Relaxed structures from a DFT study of these cases:
- an O vacancy with added 2 H near the interface of SiO2 on the polar faces of Al0.25Ga0.75N
- an O vacancy near the interface of SiO2 on the polar faces of Al0.25Ga0.75N

They can include metastable forms and reference structures, such as a clean host or a free molecule. Learned potentials proposed many of the starting structures, and made any amorphous part.

A periodic cell (Al20Ga59H8N75O72Si33, charge +2), relaxed in r2SCAN:
267
Lattice="11.4786 0 0 -0.4415 11.4701 0 0.8757 -0.6175 24.9292" pbc="T T T"
N 8.493 7.168 0.497
N 2.297 8.83 0.455
N 4.624 11.055 0.59
N 9.404 4.149 0.693
N 3.294 5.708 0.732
N 0.161 6.438 0.717
N 5.42 7.925 0.694
N 6.241 4.885 0.758
N 7.784 10.318 0.848
N 1.879 0.405 0.871
N 10.373 1.125 0.94
N 7.225 1.895 0.877
N 1.032 3.386 0.86
N 10.753 9.556 0.854
N 4.131 2.689 0.962
Ga 10.292 7.705 1.236
Ga 4.092 9.293 1.218
Ga 3.744 0.839 1.308
Ga 11.153 4.691 1.347
Ga 8.031 5.397 1.258
Ga 1.921 7.024 1.274
Ga 7.218 8.509 1.309
Al 1.051 10.057 1.286
Ga 6.791 0.076 1.353
Ga 9.013 2.385 1.411
Ga 2.784 3.966 1.435
Al 5.019 6.165 1.383
Al 9.484 10.848 1.442
Al 0.594 1.647 1.464
Ga 5.909 3.16 1.505
N 10.275 7.715 3.224
N 4.104 9.221 3.23
N 1.1 9.978 3.211
N 6.774 0.082 3.311
N 3.725 0.848 3.291
N 0.625 1.638 3.333
N 11.169 4.684 3.299
N 8.035 5.442 3.254
N 5.006 6.212 3.289
N 1.972 7.007 3.269
N 7.16 8.479 3.265
N 9.444 10.789 3.32
N 8.974 2.399 3.362
N 5.909 3.199 3.423
N 2.807 3.99 3.376
Ga 1.95 0.323 3.875
Ga 10.323 1.117 3.931
Ga 4.122 2.645 3.944
Ga 9.39 4.204 3.927
Al 6.319 4.969 3.922
Al 3.261 5.744 3.91
Ga 0.164 6.476 3.874
Ga 8.514 7.215 3.891
Al 5.423 7.983 3.861
Al 2.381 8.755 3.884
Ga 10.781 9.496 3.862
Ga 7.66 10.268 3.915
Ga 4.572 11.015 3.915
Ga 7.209 1.867 3.968
Ga 1.029 3.429 3.95
N 1.937 0.336 5.832
N 6.326 4.966 5.83
N 3.231 5.753 5.824
N 5.413 8.022 5.782
N 2.402 8.733 5.825
N 10.772 9.508 5.823
N 10.316 1.106 5.879
N 7.191 1.834 5.915
N 4.115 2.641 5.896
N 0.992 3.438 5.895
N 9.44 4.206 5.889
N 0.185 6.444 5.868
N 8.521 7.237 5.858
N 7.621 10.305 5.886
N 4.596 11.005 5.895
Ga 2.785 3.952 6.442
Al 1.925 6.978 6.423
Ga 10.301 7.737 6.447
Al 4.142 9.252 6.443
Ga 1.054 10.029 6.446
Ga 9.428 10.775 6.446
Al 6.761 0.084 6.479
Ga 3.697 0.835 6.476
Ga 0.614 1.613 6.465
Ga 8.978 2.389 6.454
Ga 5.897 3.178 6.486
Al 11.178 4.69 6.453
Ga 8.08 5.455 6.514
Ga 5.012 6.244 6.49
Ga 7.173 8.501 6.483
N 6.756 0.107 8.39
N 0.643 1.57 8.428
N 8.974 2.371 8.393
N 2.815 3.911 8.392
N 11.174 4.659 8.36
N 1.925 6.955 8.35
N 10.275 7.764 8.412
N 4.182 9.227 8.369
N 1.063 10.093 8.43
N 9.436 10.761 8.405
N 3.663 0.879 8.453
N 5.865 3.216 8.46
N 8.039 5.432 8.492
N 5.064 6.241 8.501
N 7.129 8.473 8.462
Al 4.116 2.666 8.939
Ga 0.109 6.461 8.922
Ga 2.385 8.768 8.898
Al 1.947 0.364 9.05
Ga 10.308 1.098 8.97
Ga 7.206 1.901 9.029
Ga 1.043 3.382 8.998
Ga 9.405 4.142 9.013
Ga 3.286 5.673 9.01
Ga 7.644 10.273 8.981
Ga 4.556 11.038 9.016
Al 6.315 4.943 9.123
Ga 8.509 7.242 9.085
Al 5.421 8.002 9.141
Ga 10.782 9.525 9.053
N 4.078 2.722 10.792
N 2.363 8.691 10.842
N 10.304 1.103 10.909
N 0.149 6.475 10.886
N 7.671 10.281 10.913
N 1.961 0.391 11.035
N 7.26 1.909 11.007
N 0.999 3.317 10.965
N 9.435 4.069 10.975
N 3.211 5.715 11.013
N 8.53 7.247 11.04
N 4.523 11.021 11.021
N 6.316 4.925 11.102
Al 1.891 6.957 11.112
N 10.83 9.553 11.087
N 5.34 8.073 11.156
Ga 11.207 4.666 11.389
Ga 6.775 0.101 11.519
Ga 3.787 0.986 11.498
Ga 9.418 10.789 11.454
Al 0.553 1.569 11.568
Al 9.014 2.325 11.611
Ga 5.815 3.078 11.584
Ga 2.761 3.897 11.628
Ga 8.148 5.418 11.603
Ga 1.184 10.034 11.572
Ga 10.313 7.74 11.733
Ga 7.206 8.538 11.688
Al 3.941 9.332 11.652
Ga 4.973 6.214 11.796
O 5.064 2.005 13.049
O 2.658 9.774 13.096
H 2.659 3.826 13.166
O 6.945 -0.03 13.298
O 11.633 1.297 13.261
O 11.48 5.129 13.313
O 8.806 5.333 13.309
H 10.534 7.759 13.255
O 7.547 8.938 13.456
O 4.972 5.979 13.626
Si 10.074 1.251 13.734
H 0.744 4.676 13.749
O 9.065 11.11 13.763
Si 7.489 10.429 14.045
Si 10.064 5.265 14.239
O 3.276 7.702 14.542
Si 5.217 2.287 14.649
Si 3.021 9.29 14.652
O 6.409 3.427 14.762
Si 4.12 6.367 14.935
O 4.422 10.048 14.857
O 10.163 3.879 15.058
O 3.751 2.756 15.173
O 2.94 5.257 15.235
O 10.184 6.487 15.278
O 10.497 1.459 15.515
O 5.614 1.032 15.571
O 1.136 3.264 15.64
O 6.92 10.499 15.576
Si 2.707 3.773 15.845
O 7.789 5.628 15.836
O 1.944 9.539 15.825
Si 5.357 10.921 15.851
Si 11.077 3.013 16.043
Si 7.107 4.132 16.052
H 10.157 0.809 16.167
O 5.012 6.613 16.305
Si 8.955 6.707 16.32
O 8.7 8.316 16.473
O 10.995 9.689 16.623
O 8.156 3.092 16.722
O 5.914 4.33 17.122
Si 1.034 9.392 17.175
Si 9.547 9.438 17.317
O 4.811 10.557 17.318
O 2.899 3.811 17.414
O 8.78 10.881 17.527
O 10.601 3.139 17.569
Si 5.549 5.822 17.654
O 9.433 6.211 17.774
O 1.083 7.927 17.908
Si 9.024 3.05 18.1
O 1.495 10.537 18.24
O 6.888 6.345 18.459
O 4.35 5.677 18.705
O 8.873 1.641 18.831
Si 3.111 4.629 18.783
O 9.867 8.951 18.82
Si 8.512 0.073 18.891
Si 4.939 11.001 18.877
O 6.945 -0.123 19.001
O 1.805 5.547 19.027
Si 8.379 5.849 18.959
O 4.551 0.907 19.122
O 8.528 4.227 19.088
Si 1.373 7.086 19.303
Si 1.73 -0.357 19.764
O 3.448 3.444 19.804
O 4.478 9.727 19.783
O 2.138 1.199 19.924
O 2.597 7.847 20.02
Si 3.627 1.861 20.083
O 11.224 10.882 20.148
Si 9.973 9.874 20.171
O 8.685 10.835 20.201
O 8.86 6.566 20.304
O 11.54 6.927 20.257
Si 3.296 9.124 20.735
O 2.19 10.305 20.825
Si 10.168 7.161 21.077
O 10.03 8.761 21.313
O 4.353 1.895 21.514
O 5.806 -0.257 22.073
O 3.66 8.661 22.247
Si 5.262 1.151 22.604
O 10.098 6.468 22.56
O 5.356 4.176 23.241
O 1.569 7.301 23.234
O 6.154 8.629 23.16
O 11.477 4.285 23.286
O 6.458 1.928 23.381
O 10.209 1.913 23.383
O 8.786 4.105 23.387
O 2.758 4.685 23.35
O 7.398 6.248 23.402
O 1.557 0.871 23.497
O 4.677 6.601 23.547
Ga 6.026 10.368 23.524
O 8.212 -0.568 23.563
O 8.742 8.324 23.572
Si 2.709 8.37 23.557
O 10.347 10.345 23.622
O 4.143 0.634 23.737
Ga 7.025 3.711 23.738
Ga 1.201 5.564 23.691
Si 8.954 6.736 23.688
O 2.011 9.852 23.673
Si 10.214 3.457 23.802
Si 6.149 7.229 23.844
Ga 11.29 0.589 23.888
Si 4.207 5.064 23.856
Si 2.723 -0.066 24.037
Si 8.873 9.852 24.004
H 8.063 1.251 24.78
H 1.94 2.758 24.764
H 11.574 9.034 24.761
H 5.098 2.119 24.877

A periodic cell (Al20Ga59H8N75O72Si33), relaxed in r2SCAN:
267
Lattice="11.4786 0 0 -0.4415 11.4701 0 0.8757 -0.6175 24.9292" pbc="T T T"
N 2.26 8.843 0.416
N 8.455 7.187 0.493
N 4.583 11.059 0.557
N 9.361 4.161 0.655
N 6.206 4.896 0.719
N 3.259 5.719 0.688
N 0.119 6.448 0.669
N 5.389 7.931 0.658
N 1.83 0.413 0.84
N 7.182 1.906 0.84
N 0.993 3.397 0.82
N 10.714 9.564 0.813
N 7.741 10.323 0.809
N 10.333 1.14 0.903
N 4.091 2.702 0.932
Ga 7.991 5.407 1.238
Ga 1.881 7.031 1.233
Ga 10.256 7.714 1.213
Ga 4.055 9.296 1.188
Ga 6.751 0.087 1.322
Ga 3.701 0.85 1.276
Ga 11.113 4.701 1.31
Ga 7.176 8.52 1.294
Al 1.009 10.066 1.257
Al 0.552 1.661 1.435
Ga 8.969 2.396 1.378
Ga 2.743 3.98 1.402
Al 4.981 6.174 1.351
Al 9.443 10.858 1.401
Ga 5.869 3.172 1.477
N 7.987 5.45 3.22
N 1.928 7.014 3.218
N 10.23 7.722 3.185
N 7.111 8.489 3.235
N 4.061 9.228 3.186
N 1.055 9.987 3.168
N 6.726 0.094 3.27
N 3.68 0.859 3.251
N 0.58 1.654 3.296
N 8.924 2.413 3.319
N 2.762 4.003 3.334
N 11.123 4.695 3.255
N 4.962 6.22 3.252
N 9.395 10.801 3.272
N 5.862 3.211 3.388
Ga 1.904 0.333 3.845
Ga 0.122 6.485 3.848
Al 5.374 7.991 3.84
Al 2.335 8.761 3.846
Ga 10.732 9.506 3.826
Ga 10.273 1.131 3.892
Ga 7.161 1.879 3.941
Ga 4.074 2.657 3.92
Ga 0.985 3.446 3.923
Ga 9.347 4.215 3.9
Al 6.272 4.978 3.903
Al 3.215 5.753 3.883
Ga 8.467 7.223 3.864
Ga 7.612 10.281 3.884
Ga 4.523 11.023 3.887
N 5.357 8.027 5.749
N 1.884 0.346 5.787
N 10.257 1.123 5.823
N 9.392 4.221 5.849
N 6.274 4.972 5.801
N 3.181 5.761 5.785
N 0.142 6.455 5.819
N 8.466 7.241 5.814
N 2.353 8.738 5.761
N 10.713 9.515 5.765
N 7.562 10.315 5.835
N 7.138 1.845 5.878
N 4.063 2.654 5.862
N 0.946 3.459 5.856
N 4.541 11.009 5.852
Al 6.705 0.093 6.45
Ga 0.556 1.631 6.42
Ga 8.925 2.407 6.429
Ga 2.737 3.968 6.438
Al 11.13 4.708 6.433
Al 1.881 6.995 6.403
Ga 10.25 7.743 6.412
Al 4.077 9.253 6.425
Ga 1.001 10.024 6.405
Ga 9.372 10.787 6.4
Ga 3.645 0.843 6.452
Ga 5.843 3.186 6.475
Ga 8.028 5.462 6.497
Ga 4.954 6.248 6.48
Ga 7.12 8.509 6.452
N 6.694 0.119 8.345
N 11.12 4.679 8.327
N 1.884 6.978 8.302
N 10.216 7.756 8.345
N 4.112 9.222 8.332
N 0.99 10.084 8.339
N 9.362 10.783 8.328
N 3.611 0.884 8.41
N 0.57 1.598 8.357
N 8.916 2.402 8.356
N 5.811 3.221 8.439
N 2.771 3.929 8.383
N 7.078 8.478 8.412
N 7.979 5.433 8.465
N 5.001 6.237 8.472
Ga 10.24 1.107 8.913
Al 4.064 2.673 8.939
Ga 0.081 6.49 8.908
Ga 7.585 10.285 8.945
Al 1.856 0.346 8.966
Ga 7.16 1.904 9.017
Ga 0.987 3.404 8.979
Ga 9.364 4.163 9.015
Ga 3.211 5.708 9.038
Ga 8.463 7.248 9.049
Ga 2.3 8.798 8.967
Ga 10.709 9.533 9.013
Ga 4.502 11.015 8.986
Al 6.251 4.95 9.112
Al 5.367 8.001 9.109
N 1.844 0.431 10.833
N 10.238 1.124 10.841
N 4.055 2.688 10.803
N 11.596 6.518 10.831
N 0.943 3.357 10.934
N 2.289 8.742 10.872
N 10.652 9.538 10.928
N 7.574 10.305 10.862
N 7.24 1.908 10.976
N 9.384 4.102 10.988
N 3.149 5.731 11.048
N 8.467 7.221 11.003
N 4.453 10.988 10.989
N 6.256 4.929 11.094
N 5.332 8.044 11.066
Ga 3.61 0.897 11.236
Al 1.837 7.023 11.212
Al 0.513 1.578 11.371
Ga 11.181 4.728 11.441
Ga 9.339 10.794 11.394
Ga 6.683 0.115 11.499
Ga 8.088 5.422 11.538
Al 8.998 2.331 11.601
Ga 5.792 3.073 11.588
Ga 7.158 8.547 11.624
Ga 2.715 3.882 11.651
Ga 10.267 7.785 11.658
Al 3.917 9.239 11.665
Ga 4.923 6.248 11.812
Ga 0.95 10.044 11.992
O 11.689 1.082 13.112
O 5.342 2.205 13.15
H 2.722 3.731 13.174
O 11.354 5.192 13.201
H 10.38 7.784 13.185
O 6.863 -0.093 13.268
H 0.706 0.191 13.296
O 3.296 9.018 13.287
O 7.558 8.925 13.388
O 8.672 5.308 13.462
O 9.461 -0.324 13.648
O 5.054 6.196 13.667
Si 10.085 1.266 13.788
Si 7.477 10.416 13.98
H 7.96 5.455 14.116
Si 10.206 5.313 14.263
Si 5.403 2.389 14.736
Si 3.268 9.171 14.892
O 6.54 3.567 14.977
Si 4.381 6.323 15.136
O 4.264 10.411 15.131
O 3.896 2.745 15.22
O 10.265 4.046 15.232
O 3.129 5.261 15.232
O 10.166 6.606 15.233
O 10.602 1.54 15.322
O 3.791 7.775 15.479
O 6.967 10.458 15.522
O 1.279 3.232 15.606
O 5.907 1.174 15.673
Si 2.812 3.778 15.812
O 1.889 9.423 15.761
Si 11.197 2.936 15.948
Si 5.493 11.05 15.94
O 7.977 5.487 16.029
Si 7.322 3.974 16.324
O 5.418 6.157 16.405
Si 9.087 6.661 16.437
O 8.677 8.223 16.634
O 10.94 9.652 16.705
O 8.399 2.887 16.824
Si 1.022 9.365 17.133
O 3.063 3.839 17.388
Si 9.511 9.381 17.439
O 10.866 2.975 17.542
O 6.262 4.052 17.544
O 5.194 10.662 17.469
O 8.609 10.702 17.74
Si 5.816 5.579 17.873
O 9.68 6.175 17.853
O 1.093 7.938 17.954
Si 9.349 2.877 18.154
O 1.529 10.532 18.172
O 7.137 6.183 18.65
Si 3.219 4.623 18.77
O 4.535 5.583 18.834
O 9.921 8.861 18.921
Si 5.535 -0.381 19.016
O 9.187 1.526 18.994
O 1.941 5.58 18.962
Si 8.667 5.715 19.044
Si 8.591 0.032 19.104
O 8.893 4.107 19.123
O 4.57 0.919 19.156
Si 1.492 7.093 19.299
O 7.024 0.105 19.383
Si 1.767 -0.375 19.692
O 3.414 3.435 19.822
O 4.596 9.766 19.84
O 2.138 1.186 19.89
O 2.743 7.853 19.98
Si 3.611 1.86 20.082
O 11.275 10.852 20.123
Si 10.068 9.801 20.244
O 9.102 6.439 20.405
O 11.746 6.861 20.363
O 8.755 10.716 20.388
Si 3.375 9.148 20.717
O 2.24 10.3 20.758
Si 10.37 7.109 21.163
O 10.248 8.704 21.392
O 4.303 1.903 21.534
O 5.757 -0.251 22.079
O 3.665 8.695 22.256
Si 5.225 1.16 22.606
O 10.215 6.472 22.679
O 6.165 8.631 23.123
O 5.332 4.18 23.203
O 1.557 7.308 23.194
O 8.763 4.107 23.337
O 11.487 4.228 23.259
O 2.734 4.713 23.304
O 6.428 1.934 23.372
O 10.152 1.908 23.354
O 7.412 6.26 23.375
O 8.172 -0.558 23.537
O 1.521 0.887 23.462
O 4.681 6.603 23.502
O 8.741 8.337 23.517
Si 2.677 8.392 23.528
Ga 5.99 10.362 23.509
Ga 1.16 5.57 23.647
O 1.96 9.867 23.631
O 10.309 10.364 23.597
O 4.105 0.643 23.739
Ga 7.003 3.722 23.707
Si 8.964 6.757 23.687
Si 10.184 3.455 23.766
Si 4.185 5.076 23.814
Si 6.147 7.232 23.809
Ga 11.255 0.604 23.856
Si 2.679 -0.055 24.011
Si 8.836 9.864 23.968
H 8.016 1.262 24.744
H 1.897 2.769 24.723
H 11.536 9.037 24.72
H 5.062 2.138 24.849

A periodic cell (Al20Ga59H8N75O72Si33), relaxed in r2SCAN:
267
Lattice="11.4786 0 0 -0.4415 11.4701 0 0.8757 -0.6175 24.9292" pbc="T T T"
N 2.256 8.825 0.412
N 8.452 7.171 0.485
N 9.358 4.144 0.647
N 4.578 11.042 0.551
N 6.204 4.878 0.714
N 3.257 5.7 0.68
N 0.117 6.429 0.662
N 5.386 7.914 0.651
N 1.826 0.395 0.834
N 7.178 1.888 0.836
N 0.991 3.378 0.812
N 10.71 9.546 0.805
N 7.735 10.306 0.802
N 10.329 1.124 0.9
N 4.088 2.684 0.928
Ga 7.989 5.391 1.232
Ga 1.878 7.011 1.229
Ga 10.253 7.696 1.207
Ga 4.052 9.279 1.183
Ga 6.746 0.069 1.318
Ga 3.696 0.832 1.273
Ga 11.111 4.682 1.304
Al 4.978 6.156 1.345
Ga 7.173 8.502 1.289
Al 1.004 10.048 1.253
Al 0.549 1.643 1.431
Ga 8.964 2.38 1.374
Ga 2.74 3.961 1.397
Al 9.439 10.84 1.393
Ga 5.865 3.154 1.474
N 3.676 0.838 3.246
N 11.12 4.673 3.248
N 7.983 5.429 3.213
N 4.959 6.197 3.245
N 1.925 6.991 3.211
N 10.226 7.7 3.177
N 7.109 8.468 3.228
N 4.058 9.207 3.18
N 1.051 9.965 3.161
N 6.721 0.074 3.266
N 0.578 1.633 3.29
N 8.919 2.393 3.314
N 2.759 3.981 3.328
N 9.391 10.78 3.264
N 5.857 3.19 3.384
Ga 1.9 0.31 3.842
Ga 0.118 6.462 3.842
Al 5.371 7.968 3.832
Al 2.331 8.739 3.839
Ga 10.729 9.484 3.819
Ga 10.271 1.11 3.884
Ga 7.157 1.858 3.938
Ga 4.069 2.635 3.917
Ga 0.983 3.425 3.92
Ga 9.344 4.195 3.894
Al 6.269 4.957 3.899
Al 3.212 5.729 3.879
Ga 8.465 7.201 3.858
Ga 7.609 10.26 3.877
Ga 4.518 11.003 3.884
N 5.355 7.999 5.738
N 1.879 0.32 5.782
N 10.254 1.101 5.811
N 9.39 4.2 5.841
N 6.27 4.947 5.797
N 3.179 5.732 5.78
N 0.137 6.429 5.81
N 8.463 7.215 5.807
N 2.348 8.711 5.752
N 10.71 9.489 5.756
N 7.559 10.29 5.828
N 7.133 1.823 5.876
N 4.057 2.628 5.858
N 0.946 3.436 5.851
N 4.536 10.988 5.85
Al 6.703 0.068 6.443
Ga 0.553 1.607 6.416
Ga 8.926 2.386 6.418
Ga 2.734 3.941 6.445
Al 11.128 4.684 6.431
Al 1.876 6.966 6.394
Ga 10.248 7.717 6.409
Ga 7.117 8.481 6.441
Al 4.073 9.225 6.408
Ga 0.998 9.996 6.403
Ga 9.374 10.765 6.389
Ga 3.633 0.822 6.453
Ga 5.833 3.163 6.472
Ga 8.025 5.437 6.495
Ga 4.95 6.222 6.476
N 6.694 0.09 8.344
N 0.566 1.571 8.345
N 8.916 2.383 8.341
N 11.118 4.651 8.321
N 1.877 6.939 8.287
N 10.211 7.726 8.341
N 4.114 9.188 8.307
N 0.989 10.048 8.335
N 9.368 10.76 8.312
N 3.595 0.857 8.418
N 5.799 3.196 8.44
N 2.774 3.893 8.392
N 7.077 8.448 8.402
N 7.973 5.405 8.463
N 4.997 6.207 8.469
Ga 10.241 1.086 8.911
Ga 0.078 6.46 8.906
Ga 7.603 10.248 8.915
Ga 4.483 10.979 8.943
Al 1.829 0.311 8.98
Ga 7.164 1.894 8.984
Al 4.061 2.641 8.964
Ga 0.982 3.371 8.985
Ga 9.365 4.139 9.016
Ga 3.205 5.68 9.037
Ga 8.46 7.219 9.047
Ga 2.302 8.755 8.958
Ga 10.708 9.505 9.016
Al 6.247 4.923 9.113
Al 5.363 7.971 9.098
N 1.809 0.399 10.844
N 10.226 1.111 10.821
N 11.59 6.492 10.83
N 2.338 8.67 10.839
N 7.592 10.267 10.845
N 7.234 1.875 10.947
N 4.066 2.629 10.851
N 0.945 3.338 10.925
N 10.62 9.506 10.921
N 9.378 4.082 10.986
N 3.149 5.689 11.047
N 8.452 7.194 11.005
N 4.45 10.949 10.954
N 6.25 4.888 11.107
N 5.343 8.008 11.055
Ga 3.567 0.829 11.204
Al 1.836 6.989 11.207
Ga 6.692 0.058 11.295
Ga 11.18 4.698 11.449
Ga 9.362 10.799 11.392
Al 0.499 1.56 11.451
Ga 8.085 5.394 11.542
Al 8.998 2.31 11.623
Ga 5.803 3.028 11.588
Ga 10.265 7.761 11.65
Ga 7.153 8.518 11.608
Al 3.917 9.196 11.635
Ga 2.698 3.852 11.655
Ga 4.913 6.218 11.812
Ga 0.903 10.011 12.125
O 11.632 1.282 13.122
O 6.843 -0.025 13.179
H 2.732 3.729 13.179
O 11.338 5.193 13.204
H 10.303 7.753 13.179
O 5.555 2.128 13.252
O 3.366 9.066 13.284
H 6.421 0.859 13.436
O 7.423 9.017 13.381
O 8.659 5.32 13.473
O 9.429 -0.29 13.64
O 5.043 6.188 13.677
Si 10.146 1.33 13.768
Si 7.506 10.478 13.998
H 7.943 5.464 14.119
Si 10.197 5.338 14.27
Si 5.392 2.483 14.821
Si 3.291 9.219 14.881
O 6.509 3.658 15.047
Si 4.379 6.363 15.146
O 4.257 10.494 15.137
O 3.865 2.844 15.152
O 10.159 6.645 15.229
O 10.252 4.1 15.273
O 3.084 5.346 15.252
O 10.535 1.586 15.354
O 3.862 7.845 15.48
O 6.94 10.604 15.501
O 1.258 3.288 15.643
O 5.865 1.244 15.747
Si 2.778 3.853 15.811
O 1.914 9.439 15.76
Si 5.897 -0.359 15.996
Si 11.171 2.961 15.963
O 7.972 5.546 16.061
Si 7.329 4.041 16.38
O 5.398 6.169 16.427
Si 9.097 6.712 16.444
O 8.688 8.279 16.627
O 10.961 9.685 16.716
O 8.388 2.93 16.849
Si 1.042 9.384 17.13
O 3.119 3.872 17.373
Si 9.531 9.423 17.446
O 5.196 10.661 17.502
O 10.859 3.007 17.566
O 6.277 4.102 17.607
O 8.625 10.743 17.749
Si 5.809 5.628 17.907
O 9.68 6.235 17.867
O 1.1 7.95 17.945
Si 9.345 2.917 18.177
O 1.561 10.54 18.177
O 7.132 6.249 18.668
Si 3.229 4.643 18.771
O 1.937 5.586 18.948
O 4.529 5.624 18.869
O 9.926 8.89 18.926
O 9.168 1.569 19.021
Si 5.547 -0.383 19.057
Si 8.607 0.062 19.122
O 8.89 4.159 19.132
Si 8.662 5.768 19.054
O 4.585 0.92 19.177
Si 1.489 7.1 19.29
O 7.038 0.102 19.402
Si 1.788 -0.365 19.694
O 3.427 3.444 19.812
O 2.151 1.198 19.889
O 4.609 9.754 19.857
O 2.735 7.86 19.979
Si 3.621 1.872 20.09
O 11.296 10.867 20.12
Si 10.086 9.821 20.252
O 9.094 6.485 20.418
O 11.742 6.864 20.351
O 8.78 10.746 20.401
Si 3.376 9.144 20.726
O 2.259 10.313 20.765
Si 10.379 7.126 21.169
O 10.276 8.723 21.398
O 4.306 1.916 21.543
O 5.753 -0.255 22.073
O 3.664 8.683 22.261
Si 5.222 1.154 22.609
O 10.225 6.472 22.677
O 6.162 8.618 23.117
O 5.334 4.169 23.195
O 1.556 7.29 23.186
O 10.149 1.894 23.346
O 8.762 4.097 23.329
O 11.483 4.214 23.25
O 2.734 4.697 23.294
O 6.427 1.922 23.377
O 7.411 6.248 23.368
O 8.166 -0.573 23.529
O 1.517 0.869 23.454
O 4.679 6.589 23.496
O 8.738 8.324 23.505
Si 2.673 8.375 23.529
Ga 5.983 10.348 23.503
Ga 1.159 5.552 23.642
O 1.953 9.85 23.627
O 10.303 10.353 23.598
O 4.099 0.628 23.733
Ga 7.003 3.711 23.705
Si 8.963 6.745 23.68
Si 10.181 3.441 23.759
Si 4.184 5.061 23.806
Si 6.145 7.218 23.802
Ga 11.251 0.592 23.854
Si 2.674 -0.072 24.006
Si 8.829 9.85 23.963
H 8.011 1.245 24.74
H 1.895 2.749 24.716
H 11.533 9.018 24.713
H 5.062 2.12 24.846
